DFT (PBEsol) predicts that the point defect Al<sub>Si</sub> (6-fold site) in rhombohedral CoTiSi<sub>4</sub> (R-3m, no. 166) (1 in 16) has a density of states N(E) averaged over approximately E<sub>F</sub> ± 0.4 eV of 0.360 states/eV per atom.
r2SCAN+D3(BJ) gives a two-dimensional crystal of rhombohedral Sb<sub>2</sub>S<sub>2</sub>Te (R3m, no. 160) (1 layer) a cleavage energy of 0.4 J m⁻².
HSE06 hybrid DFT gives Pb substituting for In (site 2 of 4) in In4Ga3P3Sb4 (P1) (1 in 8) a theoretical energy gap between occupied and unoccupied states of 0.000 eV.
r2SCAN+D3(BJ) predicts that 2H-YCuO2 (P63/mmc) has a theoretical minimum direct band gap of 3.018 eV.
r2SCAN meta-GGA gives the (110) surface of Mn5Fe2Ni3 (P4/mmm) (6.0 Å film) a theoretical energy gap of 0.0 eV.
DFT (PBEsol) gives a neutral Cd vacancy in Mg2Cd2S3Se (Cmmm) (32-atom cell) a density of states N(E) averaged over approximately E<sub>F</sub> ± 0.4 eV of 0.345 states/eV per atom.
N12 predicts that the point defect Zr<sub>Ta</sub> (site 2 of 2) in triclinic MoVTa<sub>4</sub>C<sub>4</sub> (P-1, no. 2) (1 in 12) (remark: doubtful: it includes the strain energy of another functional's geometry) has a substitution energy E<sub>sub</sub> of 0.0 eV.
r2SCAN+SOC gives tetragonal In<sub>2</sub>YBa (P4/mmm, no. 123) a density of states N(E) averaged over approximately E<sub>F</sub> ± 0.4 eV of 0.607 states/eV per atom.
HSE06 hybrid DFT predicts that the hexagonal NbYN<sub>2</sub> (11-20) surface (P6<sub>3</sub>/mmc, no. 194) (4.7 Å film) has a theoretical energy gap of 0.0 eV.
DFT (PBEsol) predicts that the trigonal NiFe<sub>2</sub>Mn (11-20) surface (P3m1, no. 156) (4.9 Å film) (remark: doubtful) has a surface formation energy of 3.0 J m⁻².
DFT (PBEsol) gives the trigonal ThNa<sub>2</sub>As<sub>2</sub> (10-11) surface (P-3m1, no. 164) (13.7 Å film) (remark: doubtful: the gap is so narrow that the bands may be crossed or inverted) a theoretical energy gap of 0.1 eV.
r2SCAN+SOC predicts that the point defect Va<sub>Y</sub><sup>0</sup> in trigonal Al<sub>3</sub>NiY<sub>3</sub>Ge<sub>2</sub> (P31m, no. 157) (27-atom cell, from the pure elements) has a defect formation energy of 3.1 eV.
HSE06 hybrid DFT predicts that CaMgRuH6 (F-43m) has a theoretical max. energy gap near E<sub>F</sub> of 4.173 eV and a theoretical energy gap between occupied and unoccupied states of 4.173 eV.
GAM gives Co substituting for Fe in FeF3 (I41/amd) (1 in 8) (remark: doubtful: it includes the strain energy of another functional's geometry) a substitution energy E<sub>sub</sub> of 3.1 eV.
DFT-LDA gives the orthorhombic AgRu<sub>5</sub>Sc<sub>6</sub> (001) surface (Immm, no. 71) (20.2 Å film) (remark: doubtful: it includes the strain energy of another functional's geometry) a surface formation energy of 2.3 J m⁻².
r2SCAN meta-GGA gives cubic PdIrLa<sub>2</sub> (Fm-3m, no. 225) a density of states N(E) averaged over approximately E<sub>F</sub> ± 0.2 eV of 0.575 states/eV per atom and a mean carrier speed at the Fermi energy of 5.806 10⁵ m/s.